Simulation summary

According to r²SCAN+rVV10, rock-salt AlN doped with 4.17 at.% Fe (cation basis) (0 GPa, Al46Fe2N48 quasirandom supercell, single configuration) (remark: not checked against measurements) has a lattice constant a of 4.045 Å.
According to r²SCAN+rVV10, sphalerite-type AlN with Sr and Zr occupying 4.17% and 4.17% of the cation sublattice, respectively (0 GPa, Al44Sr2Zr2N48 quasirandom supercell, single configuration) (remark: not checked against measurements) has a lattice constant a of 4.437 Å.
At the DFT (PBEsol) level, Sc-doped zinc-blende Zn0.67Mg0.33O (4.17% of cation sites) with 2.08% compensating cation vacancies (0 GPa, Zn29Mg16Sc2O48 quasirandom supercell, single configuration) (remark: not checked against measurements) shows a lattice constant a of 4.568 Å.
According to DFT (PBEsol), zinc blende Zn0.67Mg0.33O with S on 2.08% of the anion sites (0 GPa, Zn32Mg16O47S quasirandom supercell, single configuration) (remark: not checked against measurements) has a lattice constant a of 4.569 Å.